First-principles data

According to r2SCAN+rVV10, WF6 adsorbed on fluorinated bixbyite In2O3(111) with 10.1 F per nm² (coverage 0.56 per nm², intact) (remark: one of several forms of this termination; a bond of the surface opens) has a net Bader charge of the adsorbate of -0.12 e and a vacuum-level change caused by the adsorbate of 0.00 eV. According to PBEsol on HSE06 geometries, a Ge dangling bond (backed by three Ge) (charge 0; spin moment 1 μB; 0.8 Å into the Ge from the interface; nearest its centre are Ge at 0.0 Å, Ge at 2.4 Å and Ge at 2.5 Å) in a stack of GeO2 on Ge(001) (remark: atoms' shifts narrowly missed their lab check; one small model of the interface) has an initial-state shift in the 2p binding energy of one germanium atom caused by the defect centered 0.0 Å away of 0.06 eV, an initial-state shift in the 2p binding energy of one germanium atom caused by the defect centered 2.4 Å away of -0.01 eV, an initial-state contribution to the defect-induced Ge 2p binding-energy shift ΔEB, averaged over 2 atoms at a distance of 2.5 Å from the defect center of -0.01 eV, an initial-state shift in the 1s binding energy of one oxygen atom caused by the defect centered 3.2 Å away of -0.03 eV, an initial-state contribution to the defect-induced O 1s binding-energy shift ΔEB, averaged over 2 atoms at a distance of 3.5 Å from the defect center of 0.00 eV and an initial-state shift in the 1s binding energy of one oxygen atom caused by the defect centered 3.7 Å away of -0.01 eV. At the HSE06 ΔSCF on r2SCAN+rVV10 geometries level, a V atom (in ClOV; bonded to O and Cl, and to 2 O of the surface) of the adsorbed product of the step O-VOCl2* + H → O-VOCl* + HCl (earlier: VOCl3 binds at O-H and loses Cl as HCl) on hydroxylated α-cristobalite SiO2(101) (single silanols, 4.9 OH/nm²) (coverage 0.61 per nm²) (remark: not checked against measurements; the product may have lower forms; less sure, as electrons probably drifted into a level that the hole pulls down; about the mean of a spin-split line; less sure for a transition metal in a compound) shows a V 2p3/2 XPS chemical shift with respect to V bound to O and 3 Cl in gas-phase VOCl3 of -2.23 eV. At the optB88-vdW on rev-vdW-DF2 geometries level, an ordered monolayer of the carboxylic acid C8H8O2 (R-COOH → RCOO* + ½ H2, R = benzyl) on bare Mo(110) (remark: this kind of calculation missed its lab check; at one density or more, a carboxylate has bent over, and binds through its carbon too) shows a molecular areal density of lowest energy per molecule (candidates 3.58, 4.09 and 4.77) of 4.09 molecules/nm². At the DFT-r2SCAN level, a near-interface Ga dangling bond with three As back-bonds at HfO2/GaAs(110) (1.0 Å into the GaAs from interface 2, the lower (110) face of GaAs against HfO2, total charge 0, reaction: Ga• + H2O → Ga-OH + H) (remark: one path at one site in one model; the released atom ends up bonded, not free; not checked against measurements) shows a reverse reaction barrier of 0.87 eV. At the HISS level, selenium replacing oxygen in monoclinic zirconium oxide in #14 (on the O site with 3 Zr neighbours at a mean 2.09 Å, net spin 1 μB at charge +1 and 0 μB at charge 0) (remark: it has rearranged away from the named sites; one charge is never the lowest (negative U); the host also self-traps holes; such values missed their lab check) shows an Eem for hole capture at q = 0 (vertical, if radiative) of 1.42 eV and a vertical valence-band-to-defect transition energy, initial charge +1 of 3.85 eV. According to optB88-vdW//rev-vdW-DF2, Cl adatom on the mixed Co/Si-terminated CoSi(100) surface with 1.9 Cp per nm² preadsorbed (1.56 nm² cell) (remark: the same calculation in rev-vdW-DF2 missed its lab check on clean surfaces) has an adsorption energy ΔE_ads (exothermic negative) of -3.53 eV. According to r2SCAN+rVV10 on rescaled r2SCAN geometries, interstitial B in TaN in P-62m (another low site, B takes a site of N and pushes that atom out, B next to 5 Ta and 1 N, host N displaced off the lattice sites, 0.06 Å from the nearest ideal N site) (remark: not checked against measurements) has an energy relative to r2SCAN's most stable site (B next to 1 N, host N displaced off the lattice sites), without zero-point energy of 0.06 eV. At the rev-vdW-DF2 level, the band of the rock of NH2 bonded to Hf (one mode per cell) at the reacting site before the step N-HfCl(NH2)2* + NH3 → N-Hf(NH2)3* + HCl (earlier: HfCl4 binds at N-H and loses Cl as HCl, then NH3 replaces the grafted group's Cl with NH2, releasing HCl (twice)) on NH2/NH-terminated β-Si3N4(0001) (6.0 NH2 nm⁻², 6.0 NH nm⁻²) (1.5 nm² cell) (remark: such values missed their lab check in r2SCAN+rVV10; less sure, as it couples to atoms that were held) shows a band position (harmonic approximation) of 626 cm^-1. At the r2SCAN on HSE06 geometries level, a pair made of a missing oxygen atom and zirconium replacing yttrium in cubic yttrium(III) oxide in #206 (charge 0, spin 1/2, on the Y site with 6 O at a mean 2.28 Å, about C1 symmetry, nucleus: O with 1 Zr at 2.14 Å and 3 Y at 2.24 to 2.30 Å, 2.14 Å from the atom with the most spin) (remark: in a test radical the isotropic part was over 25% off the all-electron value) shows a ¹⁷O isotropic hyperfine coupling constant of -5.48 MHz and an electron–nuclear dipolar coupling constant T for ¹⁷O (A∥ = A_iso + 2T) of -3.57 MHz. At the DFT-r2SCAN level, the (10-10) surface of Ti2AlC in P63/mmc (MAX-phase structure, 15.9 Å slab, relaxed in the 1×1 cell, a corrugated cut whose sides interlock by 0.88 Å, with Al outermost on both sides, for the Al atom 2.37 Å below the outermost atom) (remark: r2SCAN probably overstates the clean faces' magnetism) shows a vertical shift from the bulk lattice site (positive towards the vacuum) of -0.14 Å, an in-plane shift Δr∥ from the bulk lattice site of 0.00 Å, a q_Bader of -0.74 e and a d_min(Al-Al) of 2.818 Å. At the transition-state theory on r2SCAN+rVV10 level, the reaction Si-H* + PCl3 → Si-PCl2* + HCl (ligand exchange on a hydrogen-ended surface) on Si(100)-(2×1) with a monolayer of hydrogen (one H on every dimerized Si) (1.18 nm² cell) (remark: not checked against measurements; a lower path may exist) shows a log10 of the reaction rate per free site (s⁻¹) from the gas phase at 1 Torr and 100 °C of -19.2, a log10 of the reaction rate per free site (s⁻¹) from the gas phase at 1 Torr and 200 °C of -14.7, a log10 of the reaction rate per free site (s⁻¹) from the gas phase at 1 Torr and 300 °C of -11.8, a log10 of the reaction rate per free site (s⁻¹) from the gas phase at 1 Torr and 400 °C of -9.7, a log10 of the first-order rate constant in s⁻¹ for barrier crossing from the adsorbed state at 100 °C of -11.7 and a log10 of the first-order rate constant in s⁻¹ for barrier crossing from the adsorbed state at 200 °C of -6.5. At the DFT-r2SCAN level, an O atom (bonded to 4 Zn; 3.06 Å from the defect) at an O vacancy holding two H (charge +2; as one H on metal and a hydroxyl; the missing O was bonded to 1 Ga and 3 Zn; nearest metals Zn at 1.9 Å, Zn at 2.0 Å, Zn at 2.3 Å, Ga at 3.1 Å and Zn at 3.4 Å) in amorphous In-Ga-Zn oxide (In:Ga:Zn = 2:1:3) (remark: not checked against measurements; a learned potential made the glass; without the cell's charged background, about 0.2 eV higher per unit of positive charge; with the core hole its sign may differ) shows an O 1s binding energy shift without final-state effects, relative to the O average in the defect-free film of -0.10 eV and an initial-state chemical shift of the O 1s XPS binding energy from the same atom's defect-free value of 0.11 eV. According to r2SCAN ΔSCF, the O atom (of those within 4 Å) whose 1s level changes most at interstitial H (charge -1) in amorphous In-Ga-Zn oxide (In:Ga:Zn = 4:2:3) (remark: not checked against measurements; a learned potential made the glass; some sites include a lasting rearrangement of the glass; most sites probably have a lower form) has a 1σ scatter in ΔEB(O 1s) over 24 sites of 0.44 eV. According to optB88-vdW//rev-vdW-DF2, HCl on the Al-terminated (100) surface of RuAl precovered with 5.6 Cl/nm² (1.07 nm² cell) (remark: the same calculation in rev-vdW-DF2 missed its lab check on clean surfaces; an adsorbed state may be short-lived; the search may have missed a lower arrangement of the layer; it binds differently on the clean surface) has a change in adsorbate binding energy from the clean surface (positive = weakened, negative = strengthened) of -0.48 eV. According to DD-r2SCAN + one-dimensional multiphonon theory with HSE06 coupling, the hydrogen interstitial in zinc-blende gallium(III) phosphide in #216 (net spin 0 μB at charge +1 and 1 μB at charge 0, in a metastable form at charge +1) (remark: one charge is never the lowest (negative U); other routes probably dominate; such values missed their lab check badly, and real capture can be far faster) has a σp (direct multiphonon, 300 K, q = 0) of 3.1e-22 cm².